Simulation summary

[ωB97M-V//ωB97X-D3(BJ)] intermediate species in the vapor-phase ligand exchange of TaHI4 with BH3 producing TaH2I3 and BH2I, singlet, with both the reactant and the product bonds (remark: not checked against measurements): H_rel (298 K, separated reactants as zero) = -83.0 kJ/mol
[r2SCAN+rVV10] polar orthorhombic (Pca21) HfO2 with Y on 6.25% of the cation sites and compensating vacancies on 1.56% of the O sites, (111) film at +2% biaxial strain, one quasi-random Hf30Y2O63 cell, lowest unconstrained path found for polarization reversal in 32 formula units (remark: not checked against measurements; the saddle is unconfirmed): energy barrier for polarization reversal = 27.6 meV per formula unit
[PBE0-D4//rev-vdW-DF2] solid Re(Me)4O, crystalline molecular solid, C2/c symmetry, primitive-cell Z = 2 (remark: the same calculation in rev-vdW-DF2 missed its lab check on differences between like compounds): ΔE_sub (static, no vibrations) = 75.6 kJ/mol, enthalpy of sublimation at 298 K = 69.6 kJ/mol, D4 London dispersion contribution to the sublimation energy (no vibrations) = 72.1 kJ/mol
[DD-r2SCAN] cassiterite (SnO2), N_{O}-Ta_{Sn}, ground-state configuration in each charge state (remark: the pair may not be bound; the supercell may bias an open shell's anisotropy; not checked against measurements): slope of defect formation energy vs. (001) biaxial tensile strain, charge state +1, Fermi level at VBM = -50 meV/%, formation energy strain slope, uniaxial tension ∥ [100], q = +1, E_F − E_VBM = 0 = -10 meV/%
[PBEsol] CoSi2, [11-2]-oriented open step edge on the (111) face, bulk-terminated fluorite, vicinal (597) with 13.2 Å wide terraces capped by a full Si-Co-Si triple layer, one-triple-layer-high step, step termination ranked third by PBEsol energy with chemical potentials midway between their limits, lowest-coordinated atom 4-fold Co, Si-poor by 1 atom per step repeat, mean over Co sites with 7 neighbours inside 2.76 Å: outward displacement from the bulk position normal to the vicinal surface = 0.03 Å, mean signed deviation of bond lengths from their bulk values = -0.4 %, centre of the occupied d band (ε_d − E_F) = -2.16 eV
[LAK on r2SCAN geometries] gallium zinc oxide (amorphous, 5 Ga per 1 Zn), Ga atom (bonded to 4 O; 3.61 Å from the defect) at an O vacancy (charge +2; the missing O was bonded to 4 Ga; nearest metals Ga at 2.0 Å, Ga at 2.1 Å, Ga at 2.3 Å, Ga at 2.4 Å and Ga at 3.6 Å) (remark: such values missed their lab check; a learned potential made the glass; the sign means little, as η is near 1): ⁷¹Ga NMR quadrupolar coupling parameter C_Q = 18.8 MHz
[rev-vdW-DF2] Si3H8* → SiH3SiH2SiH2* + H* on Si-terminated Mo3Si(110) with 8.9 Si/nm² preadsorbed, cell cross-section 1.35 nm^2 (remark: this method missed its lab check on clean surfaces' barriers; it binds differently on the clean surface): E_TS(covered) − E_TS(clean), both relative to the gas phase = 1.80 eV
[r2SCAN+rVV10] amorphous TeO2, reaction Te-O + NH3 → Te-NH2 + H-O of one molecule with one Te-O bond, mean over 3 typical bonds (remark: barely checked against measurements; a learned potential made the glass; probably about 0.2 eV too low, to judge by coupled cluster on molecules; many such bonds gave no path; at some sites the attacked bond doesn't fully break; at some sites a higher saddle may lie on the way): barrier height ΔE‡ relative to the infinitely separated molecule and glass = 1.64 eV
[RPBE on r2SCAN+rVV10 geometries] one Cd atom on free-standing monolayer 1T-ZrS2 with one S vacancy in the upper face (remark: not checked against measurements; assumes that the spin changes freely): activation energy for passing through the sheet from above, starting from the landing site = 3.34 eV, ΔE‡ for upward passage through the sheet, relative to the landing site on the lower face = 2.89 eV
[RPBE//rev-vdW-DF2] reaction Pt(acac)2(g) + 6 N2H4(g) → Pt(s) + 6 HCN(g) + 4 CO(g) + 7 H2(g) + 6 NH3(g), acac: acetylacetonate (remark: this method missed its lab check, putting depositions too far uphill): electronic reaction energy ΔE_r = 4.24 eV, reaction free energy at 200 °C with each gas at 1 bar = -9.31 eV, reaction free energy at 300 °C with each gas at 1 bar = -11.62 eV, reaction free energy at 400 °C with each gas at 1 bar = -13.94 eV
[rev-vdW-DF2 on r2SCAN+rVV10 geometries] glassy TiO2, one triplet O2 molecule (remark: not checked against measurements; a learned potential made the glass; the search can miss sites where the gas takes an electron or reacts; in some cells what the saddle joins is unconfirmed, or the gas is partly an ion, which semilocal DFT favours, or some of the gas's spin passes to the glass, or the barrier is only a lower bound for its path, or a lower path may be missing, or the top is approximate, as no saddle converged): activation energy for permeation, from the gas phase to the top of the easiest path through the glass (median of 5 cells) = 3.15 eV, median E_a for diffusion (highest transition state on the easiest route through the glass vs. the most stable site, n = 5 cells) = 2.34 eV
[r2SCAN ΔSCF] monoclinic ZrO2, C_{O}-Mg_{Zr}, charge -2, on the O site with 3 Zr at 2.05 to 2.16 Å, atom: C with 1 O at 1.54 Å and 3 Zr at 2.17 to 2.34 Å, part of the defect (remark: such values missed their lab check; less sure, as charge may have moved towards the hole): C 1s BE shift referenced to the C_i defect with charge +4 = -9.96 eV, C 1s XPS shift due to final-state effects (referenced to interstitial carbon in the +4 charge state) = -1.47 eV
[RPBE//r2SCAN+rVV10] hydroxylated monoclinic HfO2(-111) with 2.3 terminal OH, 2.3 bridging OH and 2.3 H2O per nm², reaction O-H* + InMe3 → O-InMe2* + CH4 (first ligand exchange), periodic surface cell, 1.31 nm² (remark: r2SCAN+rVV10 missed its lab check on barriers; other bonds change too): activation barrier from the adsorbed state = 0.51 eV, ΔE‡_overall, largest rise from any state to a subsequent one, desorption step included = 0.85 eV
[HSE06] alpha-quartz SiO2 (P3221), C on Si's site next to S on O's site, charge -1, spin 1/2, about C1 symmetry, nucleus: Si with 4 O at 1.60 to 1.62 Å, 2.92 Å from the atom with the most spin (remark: a lower, rearranged state exists; the isotropic part lacks core polarization): ²⁹Si Fermi contact term = -33.4 MHz, anisotropic ²⁹Si hyperfine constant b (A∥ = a + 2b) = -3.06 MHz
[HSE06 ΔSCF] all-amorphous HfO2-on-InGa3Zn2O8 stack, In atom (bonded to 5 O at 2.04 to 2.34 Å; 2.9 Å from the defect's centre; 3.6 Å into the amorphous InGa3Zn2O8 from the interface) at C on O's site with added H (charge +7; 2.9 Å into the amorphous InGa3Zn2O8 from the interface) in a stack (remark: atoms' shifts narrowly missed their lab check; one small model of the interface; includes a wider rearrangement of the stack; an unsure alignment; atoms move off their sites): XPS binding-energy shift of In 3d from the same atom's defect-free value = 0.86 eV
[rev-vdW-DF2] atomic S on the Ru(10-15) stepped surface, 1.0 S/nm², most stable site: Δz of S from the topmost clean-surface atoms (positive outward) = 0.45 Å, S–Ru nearest-neighbour distance = 2.40 Å, partial charge on S from Bader analysis = -0.51 e
[rev-vdW-DF2] reaction IrCp(CO)2* → Ir(cyclo[CCHCHCHCH])(CO)2* + H* on Ir(111) precovered with 5.0 O per nm², cell cross-section 1.61 nm^2 (remark: this method missed its lab check on clean surfaces' barriers; an adsorbate's ring lies on the surface, and has nearly left its metal): reaction barrier measured from the adsorbed reactant = 0.58 eV
[harmonic transition-state theory on r2SCAN+rVV10//rev-vdW-DF2] reaction Ni(CH2CHCH2)(Cp)* → Ni(CH2CHCH)(Cp)* + H* on Si-terminated NiSi2(111) precovered with 5.2 I per nm², cell cross-section 1.15 nm^2 (remark: the same calculation in rev-vdW-DF2 missed its lab check on clean surfaces' barriers; the barrier may be too high, as the path starts above the reactants' lowest state; the barrier may be too low, as DFT didn't follow the whole path; may be too fast, as any rise to the separated fragments isn't counted): log10 of the forward rate constant in s⁻¹ at 200 °C = 5.8, log10 of the forward rate constant in s⁻¹ at 300 °C = 7.0, log10 of the forward rate constant in s⁻¹ at 400 °C = 7.8
[r²SCAN] hexagonal Ta5N6 (P63/mcm), Na_{i}: q_Bader(Na) = 0.82 e, Na magnetic moment = 0 Bohr magnetons, defect relaxation volume = 5.8 Å3, closest Na-N contact = 2.21 Å
[r2SCAN on HSE06 geometries] β-Si3N4, Hf_{Si}-Va_{N}, charge 0, spin 1/2, on the N site with 3 Si at a mean 1.73 Å, about Cs symmetry, nucleus: N with 2 Si at 1.71 Å and 1 Hf at 2.07 Å, 2.07 Å from the atom with the most spin (remark: the sign means little, as η is near 1): ¹⁴N nuclear quadrupole coupling constant = -1.49 MHz
[rev-vdW-DF2 on r2SCAN+rVV10 geometries] glassy CaMgSi2O6, one triplet O2 molecule, guest in the most stable position of one cell, its centre 2.75 Å from the nearest atom of the empty glass, nearest guest–host pair O–Mg at 2.72 Å (remark: not checked against measurements; a learned potential made the glass; the search can miss sites where the gas takes an electron or reacts): dissolution energy (referenced to the free gas, negative if favorable) = -0.22 eV
[G0W0@ωB97X-D3(BJ)//ωB97X-D3(BJ)] gaseous Se(SiH3)2, name: bis(silyl)selenium: E_B of occupied level 7 (numbered from the HOMO, degenerate levels grouped) = 18.2 eV
[r2SCAN+rVV10//rev-vdW-DF2] the reaction AlH3(N(CH3)3)* → AlH3* + N(CH3)3* on Al-terminated Al3Ti(110) precovered with 17.1 Al per nm², 1.4 nm² cell (remark: the same calculation in rev-vdW-DF2 missed its lab check on clean surfaces' barriers): reaction barrier measured from the adsorbed reactant = 1.04 eV, apparent activation barrier, referenced to the gas-phase reactant = -0.11 eV, E_TS(covered) − E_TS(clean), both relative to the gas phase = 0.87 eV
[LAK on r2SCAN geometries] amorphous In-Ga oxide (In:Ga = 3:1), In atom (bonded to 6 O; 3.01 Å from the defect) at an O vacancy with one H 2.3 Å away (charge -1; as H on metal; the missing O was bonded to 4 In; the metals nearest to the vacant site are Ga at 1.6 Å, In at 2.2 Å, In at 2.3 Å, In at 2.6 Å and In at 3.7 Å) (remark: such values missed their lab check, which had only other elements; a learned potential made the glass; it may ionize in a larger cell; metals trap two of the electrons, and in HSE06 such forms are almost never as stable as charge +1): ¹¹⁵In quadrupolar coupling constant C_Q = 219 MHz
[r²SCAN] indium gallium oxide (amorphous, 1 In per 2 Ga), O atom (bonded to 1 In and 2 Ga; 3.22 Å from the defect) at interstitial H (charge -1; as a hydroxyl; nearest metals Ga at 2.4 Å, Ga at 2.5 Å, Ga at 2.7 Å, Ga at 2.8 Å and In at 3.2 Å) (remark: not checked against measurements; a learned potential made the glass; it may ionize in a larger cell; metals trap two of the electrons, and in HSE06 such forms are almost never as stable as charge +1; without the cell's charged background, about 0.2 eV higher per unit of positive charge; with the core hole its sign may differ): initial-state chemical shift of the O 1s binding energy from its mean in the defect-free film = -0.20 eV, initial-state O 1s core-level binding energy shift relative to the same atom in the defect-free structure = 0.02 eV
[optB86b-vdW on r2SCAN geometries] cubic ZrC (Fm-3m), Hf_{Zr}, chemical potentials bounded by the elemental phases or spontaneous vacancy formation, competing compounds not considered (remark: not checked against measurements): heat of solution of bulk hafnium at the Zr-rich limit = -0.89 eV, heat of solution of bulk hafnium at the C-rich limit = -2.08 eV
[RPBE//rev-vdW-DF2] the reaction SiH3CH3* → CH3* + SiH3* on Si-terminated C54-TiSi2(111) precovered with 17.6 Ti per nm², 1.36 nm² cell (remark: the barrier may be far too high, as the path may not begin at the reactant's lowest pose; the program warned about an electronic state; the path may rise further; only an estimate, as no saddle converged; further bonds break past the saddle): apparent activation barrier, referenced to the gas-phase reactant = 0.05 eV
[CCSD(T)//ωB97X-D3(BJ)] the gas-phase protolysis SiI2(CH3)2 + HI → SiI3CH3 + CH4: enthalpy change of the reaction at 298 K = -68.6 kJ/mol
[r2SCAN on HSE06 geometries] cubic BN, C_{N}-Va_{N}, charge +1, spin 1/2, about Cs symmetry, nucleus: B with 4 N at 1.55 to 1.60 Å, 2.41 Å from the atom with the most spin: nuclear quadrupole coupling constant of ¹¹B = 0.67 MHz, integrated spin magnetization in the atom's Voronoi volume = 0.007 electrons
[HSE06] Ge vacancy defect near the (001) Ge/SiO2 interface, 2.0 Å into the Ge from interface 1, at a site bonded to 4 Ge (remark: one site in one model; a metastable level; not converged with the cell's size; this method missed its lab check): vertical charge transition level above the Ge VBM (charge 0 → -1) = 0.42 eV, relaxation energy after the vertical transition from charge 0 to -1 = 0.28 eV, mass-weighted distortion ΔQ (0/-1) = 12.8 amu^½ Å
[rev-vdW-DF2] otherwise H-saturated Si(110) surface, band of the Si-H stretch of SiH bonded to three Si (the lower in wavenumber of 2 such; one mode per cell) at the reacting site after the step GaCl3(g) → GaCl2* + Cl* (at two bonded surface atoms (bare Si and bare Si)), supercell cross-section 1.3 nm² (remark: the product may have lower forms): average length of the stretching bonds = 1.510 Å
[rev-vdW-DF2] Al(CH3)3 adsorbed on Al-terminated γ-TiAl(110) precovered with 4.4 N(CH3)2 per nm², cell cross-section 1.37 nm^2 (remark: this method missed its lab check on clean surfaces; an adsorbed state may be short-lived; it may split as it lands; it binds differently on the clean surface): weakening of adsorption relative to the clean surface (positive if weaker) = 0.54 eV